Computed values

[AM05] orthorhombic Ni4MnCu3 (space group Fmm2) (remark: doubtful: it includes the strain energy of another functional's geometry): formation energy = 0.05 eV per atom
[DD-r2SCANH] RbKNb2O6 (space group I4mm): calculated band gap = 3.54 eV
[PBEsol] tetragonal ordered Sn0.75Ge0.25O2 (space group P-4m2), +2% biaxial (110) strain at constant perpendicular cell length: calculated band gap = 0.64 eV
[HSE06] rhombohedral HgSc4As4Se (space group R3m): volume = 28.6 Å³ per atom
[optB86b-vdW] tetragonal MnCo3Ga4 (space group P4/mmm): formation energy = -0.26 eV per atom
[PBEsol] hexagonal AgV4GaC2 (space group P-6m2): volume = 11.9 Å³ per atom
[SCAN+rVV10] monoclinic NbCu (space group P2/m): calculated band gap = 0.00 eV
[PBEsol] orthorhombic Pd8NiPt (space group Cmmm): energy of mixing from Pd4Ni and Pd4Pt in the I4/mmm structure = -0.542 meV/atom, Poisson's ratio (Hill average) = 0.359, longitudinal speed of sound in a polycrystal = 4.820 km/s, transverse speed of sound in a polycrystal = 2.259 km/s, elastic Debye temperature = 312.4 K